crystal, space group, case, theory, remark, result
fully strained (unrelaxed in-plane) epitaxial Ru layer on Ni(110), -, -, RPBE, the same calculation in r2SCAN+rVV10 missed its lab check on wetting; the program warned about an electronic state, "per-atom energy of deposited monolayer 1 relative to the unstrained bulk metal (negative if the film wets the substrate) 0.67 eV; formation energy per atom of monolayer 2 relative to the unstrained bulk metal 0.30 eV; formation energy per atom of monolayer 3 relative to the unstrained bulk metal 0.54 eV; areal energy cost of depositing the first monolayer from the bulk metal (negative if favorable) 1.21 J/m2; binding energy per atom of the first monolayer relative to free atoms (positive = bound) 5.30 eV; subsurface burial energy of the first monolayer, per atom (negative if burial is favored) -0.32 eV"
SiMe3(NHSiMe3) adsorbed on bare W(110), -, "coverage 0.88 per nm², reacted: split into Si2C5H16N (on W) and CH3 (on W), 1 Si-C bond opened", vdW-DF2, the same calculation in r2SCAN+rVV10 missed its lab check; other products may be lower, "energy of reactive adsorption from the gas phase, negative for exothermic adsorption -1.11 eV"
"SiH2Cl2 on unpassivated, bare Pd(111)", -, "coverage 0.95 per nm², reacted: split into SiCl2 (on Pd) and 2 × H (on Pd), 2 Si-H bonds opened", r2SCAN+rVV10, this method missed its lab check, "energy of reactive adsorption from the gas phase, negative for exothermic adsorption -3.44 eV"
Si2H6 adsorbed on the bare a-InGaZnO4 surface (a = amorphous), -, "intact molecule, surface coverage 0.86 nm^-2", rev-vdW-DF2//r2SCAN+rVV10, "not checked against measurements; one small patch, and a learned potential made the glass; at best metastable, as a reacted form is lower in r2SCAN+rVV10", "adsorption energy, defined as E(adsorbate/surface) − E(surface) − E(free adsorbate) -0.76 eV"
Ir5Sn7, I4mm, r²SCAN geometry, PBEsol + Boltzmann transport with a constant relaxation time, the same calculation in r2SCAN missed its lab check on Hall coefficients for a constant mean free path, "ordinary low-field Hall coefficient R_H for B ∥ a at 295 K (negative for electrons) 8.93 ×10⁻¹⁰ m³/C; normal Hall coefficient at 295 K in a weak magnetic field parallel to c (negative for n-type conduction) 10.5 ×10⁻¹⁰ m³/C; ordinary Hall effect (OHE) coefficient averaged over orientations at 295 K (weak field, negative for electrons) 9.47 ×10⁻¹⁰ m³/C"
aqueous [Cu(C2H3N3)(H2O)5]²⁺, -, "octahedral, doublet, ligand bound by 1 ring N, protonated at ring N; ligand, in any protonation state: 1,2,4-triazole", B3LYP-D4/C-PCM with 12 explicit outer waters, -, "avg. d(Cu–N_ring) 1.987 Å; mean Cu–O(H2O) bond length 2.197 Å; hydrogen-bond number N_HB (donor: solute, acceptor: outer waters) 10; number of hydrogen bonds accepted from outer-sphere water molecules 4"
Nb, Im-3m, "free-standing 1.73 nm diameter [111] nanowire, 37 atoms per repeat", PBEsol on rescaled r2SCAN geometries, this method missed its lab check on elements' work functions, Φ 4.28 eV
rhodium interstitial in amorphous HfSiO4, -, "defect charge 0, energetically preferred site of each cell, arithmetic mean over cells", DD-PBE0 on r2SCAN geometries, not checked against measurements; a learned potential made the glass, solution energy (atomic Rh reference) -1.97 eV
pair of neutral B and N atoms in vacuum, -, lowest-energy spin-unrestricted solution found, scalar-relativistic MP2, "less sure, as one determinant describes the pair poorly; unlike r2SCAN's", net unpaired electron count at an internuclear distance of 0.15 Å 2
gas-phase reaction ZnH(OH) → ZnH + OH, -, -, a collision-limit estimate on CCSD(T)//PBE0-D3(BJ), not checked against measurements, upper bound on log10(k∞/s⁻¹) at 200 °C -31.4; upper bound on log10(k∞/s⁻¹) at 300 °C -23.0; upper bound on log10(k∞/s⁻¹) at 400 °C -17.0
bare Ru(0001), -, "reaction Ru(cymene)(chd) → C16H21Ru* + H* (by C-H scission; Ru(cymene)(chd) = (1,3-cyclohexadiene)(p-cymene)ruthenium) at a full inhibitor layer of bis(dimethylamino)dimethylsilane (bound by SiMe2(NMe2)2 → SiC6H17N2* + ½ H2; 1.9 per nm²), less one molecule per cell,, 1.57 nm² cell, gas at 10 Pa", transition-state theory on rev-vdW-DF2//r2SCAN+rVV10, "not checked against measurements; from a constrained structure, not a true saddle; the top may be a constrained point on the way into the layer; with estimated vibrations", activation energy for reaction out of the adsorbed state from the Arrhenius equation at 250 °C 1.09 eV; log10[k(250 °C)/s⁻¹] for the adsorbed precursor state reacting 2.5; log10 of the fraction of impinging molecules that react at 250 °C -5.8
zinc-blende aluminum monophosphide, F-43m, "aluminum monovacancy (V_Al), charge -3, defect conc. 1E20 cm-3, w/o free-carrier scattering", r2SCAN + T-matrix and Boltzmann transport, this method missed its lab check on dopants that give free carriers; the defect's scattering is probably a little low; the change in the bonds probably reaches beyond the atoms calculated; a lower structure may have been missed; this charge state may not be the stable one, phonon thermal conductivity at 300 K with mean free paths limited to 20 nm by boundary scattering 9.78 W/(m K); phonon thermal conductivity at 300 K with mean free paths limited to 100 nm by boundary scattering 17.9 W/(m K); phonon thermal conductivity at 300 K with mean free paths limited to 1000 nm by boundary scattering 29.5 W/(m K)